| Crystal | Space group | Case | Method | Remark | Result |
|---|---|---|---|---|---|
| the second transition state in the aqueous cleavage of the Ga-As bond of Ga(OH)2(H2O)-AsH2 (a cluster model of GaAs) by water | - | 4 further explicit waters, in pure water, hydrolysis; at this point: Ga-As breaks | B3LYP-D4/C-PCM | - | Ga–As_LG distance (LG: leaving group) 3.114 Å; magnitude of the imaginary wavenumber 37 cm⁻¹ |
| AlN | - | Ru on the Al site, M_tot = 1 μ_B at q = 0, M_tot = 2 μ_B at q = -1 | HISS | the spin is unsure; this method missed its lab check | acceptor level (0/−1) above E_v 3.81 eV; acceptor level (0/−1) below E_c 2.80 eV |
| gas-phase reaction Ge(nPr)Cl3 → GeHCl3 + propene | - | - | transition-state theory on CCSD(T)//PBE0-D3(BJ) | not checked against measurements | base-10 logarithm of the high-pressure limiting rate constant (in s⁻¹) at 200 °C -24.5; base-10 logarithm of the high-pressure limiting rate constant (in s⁻¹) at 300 °C -17.8; base-10 logarithm of the high-pressure limiting rate constant (in s⁻¹) at 400 °C -13.1 |
| dried amorphous SiO2, with strained, exposed Si and 1.4 free OH per nm² | - | reaction aniline → NHPh* + H* (by N-H scission, opening one of the surface's Si-O bonds), 1.45 nm² cell, gas at 10 Pa | transition-state theory on HSE06-D3(BJ)//r2SCAN+rVV10 | r2SCAN+rVV10 missed its lab check on sticking probabilities; one patch of a glass that a learned potential made; the product can fall back, so it assumes a further step that takes 1 s; the slab has a lower form | log10 of the net rate per site in s⁻¹ at 150 °C, ignoring competing reactions 3.8; log10 of the net rate per site in s⁻¹ at 250 °C, ignoring competing reactions 3.2; log10 of the net rate per site in s⁻¹ at 350 °C, ignoring competing reactions 2.4; log10 of the net rate per site in s⁻¹ at 450 °C, ignoring competing reactions 0.3 |
| aqueous reaction HF + [Si(OH)3(OAl(OH)3)]⁻ → SiF(OH)3 + [Al(OH)4]⁻ | - | solutes in molecular (undissociated) form, 1 M in pure water, implicit solvation only | PBE0-D3(BJ)/SMD//B3LYP-D4 | checked against only a few measurements; the continuum hydrates HF too weakly; continuum solvation is poor at so high a charge | ΔG of reaction (25 °C) -7.5 kJ/mol |
| amorphous mixed oxide of indium, gallium and zinc in the atomic proportions 2:1:2 | - | O atom (bonded to 3 In and 1 Zn; 2.98 Å from the defect) at interstitial H (charge +1; as a hydroxyl; nearest metals Zn at 2.4 Å, Zn at 2.5 Å, In at 2.8 Å, Ga at 3.0 Å and In at 3.1 Å) | r²SCAN | not checked against measurements; a learned potential made the glass; without the cell's charged background, about 0.2 eV higher per unit of positive charge; with the core hole its sign may differ | O 1s BE shift (initial state only) vs. mean O BE of the defect-free film -0.07 eV; initial-state ΔBE(O 1s) vs. the same atom without the defect 0.09 eV |
| bixbyite In2O3 | Ia-3 | vacancy of In, charge 0, spin 1/2, on the In site with 6 O at a mean 2.19 Å, about C2 symmetry, nucleus: O with 1 O at 1.31 Å and 1 In at 2.47 Å, with the most spin, mean of 2 alike | r2SCAN on HSE06 geometries | the sign means little, as η is near 1 | ¹⁷O quadrupole coupling constant -14.1 MHz |
| reaction Ru(hfac)* + O* → Ru* + CF3C(O)2CHC(CF3)O* on Ru(0001) | - | hfac: hexafluoroacetylacetonate | optB88-vdW//rev-vdW-DF2 | the same calculation in rev-vdW-DF2 missed its lab check; the saddle is only one stage's, and another may be higher; a lower path, on which other bonds change too, may exist; the barrier may be far too high, as the path may not begin at the reactant's lowest pose; DFT didn't follow the whole path | energy barrier measured from the isolated adsorbed reactants 2.21 eV |